When the gas-phase dissociative ionization e⁻ + Mo(EtCp)(CO)(NO) → Mo(EtCp)(NO) + CO⁺ + 2 e⁻ is calculated with ωB97M-V//ωB97X-D3(BJ) (remark: not checked against measurements; the double hybrid and the other functionals disagree; a ground state's spin is unsure), the thermochemical threshold energy at 0 K is 16.13 eV.
We ran r²SCAN-D4//ωB97X-D3(BJ) (ωB97X-V for some structures) on the product complex of the gas-phase ligand exchange MoF6 + Al(N(CH3)2)3 → Mo(N(CH3)2)F5 + Al(N(CH3)2)2F (singlet) (remark: not checked against measurements) and found that its enthalpy at 298 K relative to the separated reactants is -205.9 kJ/mol.